First-principles data

amorphous HfO2 with 6.7 F per nm², reaction Hf* + 4 F* + NH3(g) → Hf vacancy + HfF4(NH3)(g) at a top Hf atom (originally bonded to 5 F and 1 O), 1.19 nm² cell | rev-vdW-DF2//r²SCAN+rVV10 (remark: not checked against measurements; one patch of a glass that a learned potential made; the surface is metastable, as it has a lower form) | ΔE_rxn per atom removed (overall reaction): 2.42 eV
F-terminated wurtzite ZnO(10-10) with 11.9 F/nm², reaction Zn* + 2 F* + SiI4(g) → Zn vacancy + ZnFI(g) + SiFI3(g) at a top Zn atom (originally bonded to 4 F and 1 O), 1.34 nm² cell | rev-vdW-DF2//r²SCAN+rVV10 (remark: r2SCAN+rVV10 missed its lab check on which materials etch; the surface is metastable, as it has a lower form) | ΔE_rxn per atom removed (overall reaction): 0.84 eV
Cu2O(s) [Pn-3m], etch reaction 1/2 Cu2O(s) + HCOOH(g) → Cu(HCOO)(g) + 0.5 H2O(g) | RPBE//r²SCAN+rVV10 (remark: only r2SCAN+rVV10 has a lab check's verdict) | ΔE_rxn per atom removed (overall reaction): 1.69 eV
(01-12) GaF3 with one additional GaF3 unit, reaction Ga* + 3 F* + 2 HCl(g) → GaFCl2(g) + 2 HF(g) at the added Ga atom (originally bonded to 6 F), 2.01 nm² cell | HSE06-D3(BJ)//r²SCAN+rVV10 (remark: r2SCAN+rVV10 missed its lab check on which materials etch) | ΔE_rxn per atom removed (overall reaction): 1.57 eV
ZnF2(110), reaction Zn* + 2 F* + 2 C2H6(g) → Zn vacancy + Zn(C2H5)2(g) + 2 HF(g) at a top Zn atom (originally bonded to 5 F), 1.65 nm² cell | HSE06-D3(BJ)//r²SCAN+rVV10 (remark: r2SCAN+rVV10 missed its lab check on which materials etch) | ΔE_rxn per atom removed (overall reaction): 5.46 eV
CdF2(s) [Fm-3m], etch reaction CdF2(s) + HCl(g) → CdFCl(g) + HF(g) | rev-vdW-DF2//r²SCAN+rVV10 (remark: only r2SCAN+rVV10 has a lab check's verdict) | ΔE_rxn per atom removed (overall reaction): 1.74 eV
5-fold site on the ScF3(100) surface, reaction Sc* + 3 F* + 2 SiBr4(g) → Sc vacancy + ScFBr2(g) + 2 SiFBr3(g) at a top Sc atom (originally bonded to 5 F), 1.62 nm² cell | HSE06-D3(BJ)//r²SCAN+rVV10 (remark: r2SCAN+rVV10 missed its lab check on which materials etch; the vacancy's form may be peculiar to r2SCAN+rVV10) | ΔE_rxn per atom removed (overall reaction): 5.06 eV
amorphous AlOF, reaction Al* + 3 F* + HNMe2(g) → Al vacancy + AlF2(NMe2)(g) + HF(g) at a top Al atom (originally bonded to 4 F and 2 O), in a rebuilt form of the surface, 1.39 nm² cell | ωB97M-V//r²SCAN+rVV10 (remark: r2SCAN+rVV10 missed its lab check on which materials etch; one site of one small amorphous model) | ΔE_rxn per atom removed (overall reaction): 6.26 eV
non-crystalline Al2O3 with 7.2 F atoms per square nanometre, reaction Al* + 3 F* + HBr(g) → Al vacancy + AlF2Br(g) + HF(g) at a top Al atom (originally bonded to 2 O and 2 F), 1.11 nm² cell | ωB97M-V//r²SCAN+rVV10 (remark: r2SCAN+rVV10 missed its lab check on which materials etch; one patch of a glass that a learned potential made; the surface is metastable, as it has a lower form) | ΔE_rxn per atom removed (overall reaction): 3.37 eV
α-AlF3(01-12) at its fivefold-coordinated site, reaction Al* + 3 F* + 2 SiH4(g) → Al vacancy + AlH2F(g) + 2 SiH3F(g) at a top Al atom (originally bonded to 5 F), 1.92 nm² cell | RPBE//r²SCAN+rVV10 (remark: r2SCAN+rVV10 missed its lab check on which materials etch) | ΔE_rxn per atom removed (overall reaction): 4.38 eV
(100) HfF4 with one additional HfF4 unit, reaction Hf* + 4 F* + 4 Hhfac(g) → Hf(hfac)4(g) + 4 HF(g) at the added Hf atom (originally bonded to 6 F), 1.52 nm² cell | rev-vdW-DF2//r²SCAN+rVV10 (remark: r2SCAN+rVV10 missed its lab check on which materials etch) | ΔE_rxn per atom removed (overall reaction): 1.09 eV
fluorinated β-Ga2O3(010), with 11.6 F per nm², reaction Ga* + 3 F* + 3 SiI4(g) → Ga vacancy + GaI3(g) + 3 SiFI3(g) at a top Ga atom (originally bonded to 3 F and 2 O), 1.37 nm² cell | RPBE//r²SCAN+rVV10 (remark: r2SCAN+rVV10 missed its lab check on which materials etch; the surface is metastable, as it has a lower form) | ΔE_rxn per atom removed (overall reaction): -0.92 eV
(10-14) FeCl2, reaction Fe* + 2 Cl* + 2 Hacac(g) → Fe vacancy + Fe(acac)2(g) + 2 HCl(g) at a top Fe atom (originally bonded to 5 Cl), 1.50 nm² cell | r²SCAN+rVV10 (remark: this method missed its lab check on which materials etch; includes a rearrangement of the surface; the vacancy's form may be peculiar to r2SCAN+rVV10) | ΔE_rxn per atom removed (overall reaction): 1.83 eV
bulk Co crystal [P63/mmc], etch reaction Co(s) + 4 PF3(g) → Co(PF3)4(g) | rev-vdW-DF2//r²SCAN+rVV10 (remark: only r2SCAN+rVV10 has a lab check's verdict; a structure isn't fully relaxed) | ΔE_rxn per atom removed (overall reaction): -1.17 eV
TiO2(s) [P42/mnm], etch reaction TiO2(s) + 4 Hacac(g) → Ti(acac)4(g) + 2 H2O(g) | ωB97M-V//r²SCAN+rVV10 (remark: only r2SCAN+rVV10 has a lab check's verdict) | ΔE_rxn per atom removed (overall reaction): 0.75 eV
(10-14) CoCl2, reaction Co* + 2 Cl* + 2 H2(g) → Co vacancy + CoH2(g) + 2 HCl(g) at a top Co atom (originally bonded to 5 Cl), 1.49 nm² cell | HSE06-D3(BJ)//r²SCAN+rVV10 (remark: r2SCAN+rVV10 missed its lab check on which materials etch) | ΔE_rxn per atom removed (overall reaction): 6.17 eV